Calculated properties

gas-phase ion-pair formation e⁻ + RhCp(NCMe) → RhCp⁻ + MeCN⁺ + e⁻, NCMe: acetonitrile by r2SCAN-D4//ωB97X-D3(BJ) (remark: not checked against measurements) -> thermochemical threshold energy at 0 K 12.81 eV
a-GaZnO (Ga:Zn = 1:1), Zn atom (bonded to 4 O; 3.57 Å from the defect) at interstitial H (charge +1; as a hydroxyl; nearest metals Ga at 2.4 Å, Zn at 2.6 Å, Ga at 3.2 Å, Zn at 3.4 Å and Zn at 3.6 Å) by HSE06 on r2SCAN geometries (remark: such values missed their lab check; a learned potential made the glass; includes a lasting rearrangement of the glass) -> quadrupole coupling C_Q of ⁶⁷Zn 21.9 MHz
monoclinic HfO2 [#14], point defect Fe_Hf by HSE06 (remark: less sure for a partly filled d or f shell; the host's gap may be too narrow; this method missed its lab check) -> transition level above valence band (-1/-2) 3.53 eV, transition level below conduction band (-1/-2) 2.19 eV
tetragonal PbTiO3 [P4mm], Cr on Pb's site by HSE06 (remark: this charge state isn't settled) -> distance from the Cr atom to its nearest neighbour, O (charge -2) 1.96 Å, displacement of the Cr atom from the lattice site (charge -2) 1.19 Å
a-GaZnO (Ga:Zn = 2:1), O atom (neighbours Ga at 1.93 Å (which has 4 O), Ga at 2.01 Å (4 O), Zn at 2.10 Å (4 O), Zn at 2.12 Å (4 O); 2.54 Å from the defect) at an O vacancy (charge +2; the missing O was bonded to 2 Ga and 1 Zn; nearest metals Ga at 2.0 Å, Ga at 2.4 Å, Zn at 2.9 Å, Ga at 3.0 Å and Zn at 3.7 Å) by LAK ΔSCF on r2SCAN geometries (remark: not checked against measurements; a learned potential made the glass; includes a lasting rearrangement of the glass; without the cell's charged background, about 0.2 eV higher per unit of positive charge) -> core-level O 1s binding-energy shift (relative to its element's mean in the defect-free film) 1.13 eV
Cl/TaSi2(10-12) (adatom, Si-terminated surface, preadsorbed Br at 7.9 nm⁻²), surface cell area 1.53 nm² by rev-vdW-DF2 (remark: this method missed its lab check on clean surfaces; the surface itself rearranges; the layer rearranges into a lower form than its reference; may include a further rebuilding of the surface) -> adsorption energy (negative if bound) -2.73 eV, change in adsorption energy from the clean surface (positive if weaker) 0.90 eV
O outdiffusion at Rh(211) (stepped surface), surface coverage of 5.6 O atoms per nm², 4 per supercell, most weakly adsorbed atom going from its most favorable site no deeper than 2.15 Å to its most favorable surface site, the rest left on the surface by RPBE + harmonic transition-state theory on rescaled rev-vdW-DF2 geometries and vibrations (remark: not checked against measurements) -> log10 of the rate constant in s⁻¹ (200 °C) 8.9, log10 of the rate constant in s⁻¹ (300 °C) 9.7, log10 of the rate constant in s⁻¹ (400 °C) 10.2
AlN, Ti_Al–C_N center, charge +1, spin 1/2, about C3v symmetry, nucleus: Ti with 3 N at 1.92 Å and 1 C at 1.97 Å, part of the defect, 1.97 Å from the atom with the most spin by r2SCAN on HSE06 geometries -> net spin on the atom (in its Voronoi cell) 0.203 electrons
gaseous Ge(NH2)(dmamp), name: amido(1-dimethylamino-2-methyl-2-propoxo)germanium by binary-encounter-Bethe (BEB) theory on G0W0 levels//ωB97X-D3(BJ) (remark: not checked against measurements) -> total electron-impact ionization cross section at 50 eV 26.9 Å², total electron-impact ionization cross section at 70 eV 28.4 Å², total electron-impact ionization cross section at 100 eV 27.6 Å², total electron-impact ionization cross section at 200 eV 21.8 Å², total electron-impact ionization cross section at 500 eV 12.7 Å², total electron-impact ionization cross section at 1000 eV 7.71 Å²
HfH(NH2)Cl2* dissociation into HfHCl2* and NH2* on the Hf/N-terminated HfN(100) surface by r2SCAN+rVV10//rev-vdW-DF2 (remark: the same calculation in rev-vdW-DF2 missed its lab check) -> activation barrier from the adsorbed reactant 1.62 eV
Cu [Fm-3m], cleavage through a sheet of Al on Cu sites in the (100) plane, 3.92 Al per nm² or 1 per 4 primitive cells of the plane, neutral cell, cut between atomic planes 1.79 Å apart by r2SCAN -> rigid separation energy (at a rigid opening of 2.2 Å) 3.133 J/m², rigid separation energy (rigidly separated, far apart) 3.467 J/m²
low-cristobalite SiO2(101) (single-silanol coverage: 4.9 nm⁻²), band of the Si-O stretch of OH bonded to Si (mixed with the bend of OH bonded to Si; motion of the slab's own bonds; the lower in wavenumber of 2 such; 2 modes per cell) at the reacting site before the step O-MoOCl3* + NH3 → O-MoOCl2(NH2)* + HCl (earlier: MoOCl4 binds at O-H and loses Cl as HCl), cell area 1.6 nm² by rev-vdW-DF2 -> mean length of the stretching bonds 1.645 Å
Al(C2H5)2Cl* → Al(C2H5)Cl* + C2H5* on Al-terminated NiAl(100) by optB88-vdW//rev-vdW-DF2 (remark: this method puts whole depositions too far uphill) -> reaction energy (each species adsorbed separately) -0.55 eV
F diffusion along the Ir(111)/Ti-terminated TiN(111) coincidence interface, 16:13 coincidence cell, rotation angle 13.9°, TiN strained by 0.8% and 0.8% by RPBE (remark: the same calculation in r2SCAN missed its lab check; an idealized interface; metastable, as the host can rebuild around the defect) -> segregation energy from its most stable site in bulk Ir (negative if bound) -2.69 eV
cubic In2O3, Ti_In–Si_In center, charge state +2, C1 symmetry by RPBE at r2SCAN's lattice -> mean distance from Si to 4 O neighbours (for the defect's Si) 1.709 Å
GaAs, point defect Cd_Ga, charge -1, atom: As with 3 Ga at 2.41 Å and 1 Cd at 2.58 Å, 2.6 Å from the defect by HSE06 ΔSCF on r2SCAN geometries (remark: such values missed their lab check; one k-point can split like atoms by about 0.3 eV) -> core-level As 3d binding-energy shift (relative to the perfect crystal) -0.61 eV
β-Si3N4(0001) with 6.0 NH2 and 6.0 NH per nm², band of the antisymmetric Hf-N stretch of NH2 bonded to Hf (mixed with the rock of NH2 bonded to Hf; one mode per cell) at the reacting site after the step N-Hf(NH2)(NEtMe)2* + NH3 → N-Hf(NH2)2(NEtMe)* + HNEtMe (earlier: Hf(NEtMe)4 binds at N-H and loses NEtMe as HNEtMe, then NH3 replaces the grafted group's NEtMe with NH2, releasing HNEtMe), 1.5 nm² cell by rev-vdW-DF2 (remark: such values missed their lab check in r2SCAN+rVV10; the product may have lower forms; less sure, as it couples to atoms that were held) -> harmonic wavenumber 518 cm-1
N vacancy with added F near the interface of Si3N4 on the polar faces of GaN, GaN(0001)/a-Si3N4, Ga face, interface 1, distance 1.5 Å into a-Si3N4 by HSE06 (remark: one site in one model; the defect moves or rebonds away from this site; not checked against measurements) -> passivation reaction energy (negative if exothermic) exchanging atoms with F2 molecules (Fermi level at mid-gap of GaN) -3.99 eV, passivation reaction energy (negative if exothermic) from HF, releasing 1/2 H2 (Fermi level at mid-gap of GaN) -1.08 eV
MgO, point defect Co_Mg, charge +2, spin 1/2, about D3d symmetry, nucleus: Mg with 6 O at 2.07 to 2.13 Å, 2.99 Å from the atom with the most spin, mean of 12 alike by PBEsol on HSE06 geometries (remark: a mean over unlike nuclei or directions; another electronic state than HSE06's; the isotropic part lacks core polarization) -> isotropic ²⁵Mg hyperfine coupling a -0.37 MHz, axial ²⁵Mg hyperfine coupling b (A∥ = a + 2b) -0.23 MHz
rutile SnO2, V_Sn–Nb_Sn center, charge -2, spin 1/2, about C1 symmetry, nucleus: Sn with 6 O at 2.06 to 2.07 Å, 3.56 Å from the atom with the most spin by HSE06 (remark: the isotropic part lacks core polarization) -> isotropic ¹¹⁹Sn hyperfine coupling a 22.7 MHz, axial ¹¹⁹Sn hyperfine coupling b (A∥ = a + 2b) -0.86 MHz
a free-standing (001) film of 3 cation layers cut from polar orthorhombic (Pca21) Hf0.5Zr0.5O2, polar axis c, Hf and Zr in alternate planes, 1×2 cell, with 1 × (O²⁻ added on the positive face and O²⁻ taken off on the negative face) per 53 Å² cell by r2SCAN on r2SCAN+rVV10 geometries (remark: not checked against measurements) -> energy of the crystal that it was cut from relative to the bulk monoclinic (P21/c) phase 55.3 meV per cation
amorphous phase of In-Ga-Zn-O with 1:1:4 cation stoichiometry, Zn atom (bonded to 4 O; 3.82 Å from the defect) at an O vacancy holding one H (charge +1; as H on metal; the missing O was bonded to 1 In, 1 Ga and 2 Zn; nearest metals Ga at 1.8 Å, Zn at 2.0 Å, In at 2.5 Å, Zn at 2.6 Å and Ga at 3.2 Å) by LAK on r2SCAN geometries (remark: such values missed their lab check; a learned potential made the glass) -> quadrupole coupling C_Q of ⁶⁷Zn -26.8 MHz
CH2CHCHCH2-precovered Mo(110) (1.8 CH2CHCHCH2 per nm²) with adsorbed CH2CH2I, surface cell area 1.12 nm² by optB88-vdW//rev-vdW-DF2 (remark: the same calculation in rev-vdW-DF2 missed its lab check on clean surfaces; an adsorbed state may be short-lived; the layer has a lower arrangement that the search missed) -> formation energy (against CH4(g), HI(g) and H2(g)) 0.31 eV
scission by aqueous OH⁻ of the Sn–N bond in a Sn(OH)3-NHSn(OH)3 cluster modeling the oxidized surface of tin nitride, 3 extra explicit H2O, [etchant] = 1 M, hydrolysis pathway by r2SCAN-D4/SMD//B3LYP-D4 (remark: this method missed its lab check; the change with temperature is unreliable; the metal has fewer neighbors than in many solids, so may react far more easily than its film; the metal may hold too few waters; ωB97M-V's barriers on metals are below measured ones; forms with a further bridge, which can be much lower, were left out) -> log10 of the Eyring rate per bond in s⁻¹ (80 °C, 1 mol/L of etchant) 3.2
bare tetragonal SrTiO3(001), TiO2-ended, ordered monolayer of the sulfonic acid C12H26O3S (R-SO3H → RSO3* + H*, R = dodecyl, H* on a surface anion), areal density 4.95 nm⁻², 3-molecule supercell by r2SCAN+rVV10 on rev-vdW-DF2 geometries (remark: not checked against measurements) -> reaction energy per molecule (from the uncoated surface and the gas, negative if favourable) -3.25 eV
GaN, P_N–Mn_Ga center, charge 0, C3v symmetry, local vibrational mode: the 2nd highest of 2, 2-fold degenerate, in a phonon gap by r2SCAN -> share of the mode's kinetic energy (on the defect's P) 0.73, share of the mode's kinetic energy (on a Ga 2.23 Å from the defect's P, the highest in share of 3 such) 0.08, share of the mode's kinetic energy (on a Ga 2.23 Å from the defect's P, the 2nd highest in share of 3 such) 0.08, share of the mode's kinetic energy (on a Ga 2.23 Å from the defect's P, the 3rd highest in share of 3 such) 0.08
A-La2O3, point defect Ca_i, in the most stable geometry along its diffusion pathway by r2SCAN (remark: not checked against measurements) -> relaxation volume (charge +2, Fermi level at the valence band top) 15.2 Å³, relaxation volume (charge +2, Fermi level at the conduction band bottom) 15.8 Å³
gaseous AlH(iBu), name: hydrido(isobutyl)aluminium by binary-encounter-Bethe (BEB) theory on G0W0 levels//ωB97X-D3(BJ) (remark: not checked against measurements) -> total electron-impact ionization cross section at 8 eV 0.119 Å², total electron-impact ionization cross section at 10 eV 0.564 Å², total electron-impact ionization cross section at 12 eV 1.25 Å², total electron-impact ionization cross section at 15 eV 3.21 Å², total electron-impact ionization cross section at 20 eV 7.09 Å², total electron-impact ionization cross section at 30 eV 12.2 Å²
amorphous Ga2O3, O atom (bonded to 3 Ga; 3.74 Å from the defect) at an O vacancy (charge 0; the missing O was bonded to 3 Ga; nearest metals Ga at 1.6 Å, Ga at 1.8 Å, Ga at 2.1 Å, Ga at 3.1 Å and Ga at 3.3 Å) by HSE06 on r2SCAN geometries (remark: such values missed their lab check; a learned potential made the glass) -> quadrupole coupling C_Q of ¹⁷O 6.11 MHz
decomposition of AlH(CH3)2* to AlH(CH3)* + CH3* on CH2CHCH2-covered Al/Rh-terminated RhAl(110) at 3.0 CH2CHCH2/nm², surface cell area 1.01 nm² by RPBE//rev-vdW-DF2 (remark: the saddle has no imaginary mode on a rigid slab; the clean surface's value is doubtful) -> energy of the transition state less that on the clean surface, both relative to the gas 1.21 eV
IrSi [#62], Y diffusing by the vacancy mechanism, at an Ir lattice site with a paired Ir vacancy, cell axes ordered b < a < c by r2SCAN (remark: in the lowest pair an atom of Si has filled the Ir vacancy and left its own site empty) -> Bader charge of Y (in the lowest state) 1.72 e, magnetic moment of Y (in the lowest state) 0 μB, relaxation volume (in the lowest state) 7.2 Å³, shortest Y-Ir distance (in the lowest state) 2.72 Å, shortest Y-Si distance (in the lowest state) 2.78 Å
cubic diamond (C), point defect Cd_C, μ_tot(q = +1) = 3 μB, μ_tot(q = 0) = 2 μB by DD-r2SCAN (remark: such values missed their lab check) -> relaxation energy (charge +1, from the geometry of charge 0) 0.13 eV, Huang Rhys factor (charge +1, from the geometry of charge 0) 2.2, effective phonon energy (charge +1, along the +1/0 configuration coordinate) 59 meV, relaxation energy (charge 0, from the geometry of charge +1) 0.13 eV, Huang Rhys factor (charge 0, from the geometry of charge +1) 2.2, effective phonon energy (charge 0, along the +1/0 configuration coordinate) 60 meV